DFT results

NbZr3Sc2N6 (C2/m, monoclinic) by r²SCAN -> mean net atomic charge of Sc from Bader analysis 1.80 e, mean net atomic charge of Zr from Bader analysis 2.06 e, mean net atomic charge of Nb from Bader analysis 1.73 e, mean net atomic charge of N from Bader analysis -1.92 e
AgGe2SiAs4 (Fmm2, orthorhombic) by r²SCAN -> second-order elastic constant C11 86.3 GPa, second-order elastic constant C12 51.2 GPa, second-order elastic constant C13 32.9 GPa, second-order elastic constant C22 116 GPa, second-order elastic constant C23 64.1 GPa, second-order elastic constant C33 69.7 GPa
RuMoNb2 (Fm-3m, cubic) by r²SCAN -> mean atomic volume 16.2 Å³/atom
RhCoLa6 (R-3, rhombohedral) by r²SCAN -> compression modulus 34 GPa
Cu6YO8Cl (Fm-3m, cubic) by r²SCAN -> first-neighbor distance r(Cu–O) 1.91 Å, first-neighbor distance r(Y–O) 2.30 Å, first-neighbor distance r(Cu–Cl) 3.24 Å
Ni6TiSc5 (Immm, orthorhombic) by r²SCAN -> compression modulus 120 GPa
Cr3Ta2Si (P63/mmc, hexagonal) by r²SCAN -> unscreened plasma frequency 2.54 eV, r.m.s. Fermi speed 3.32 ×10⁵ m/s, ρ·λ 26.6 ×10⁻¹⁶ Ω m², minimum unscreened plasma frequency 2.52 eV, maximum plasma energy ħω_p 2.57 eV, ρλ along the most favorable axis 24.3 ×10⁻¹⁶ Ω m²
BiMn2Cl8 (P-1) by r²SCAN+U+rVV10 -> mean net atomic charge of Bi from Bader analysis 1.74 e, mean net atomic charge of Mn from Bader analysis 1.53 e, mean net atomic charge of Cl from Bader analysis -0.60 e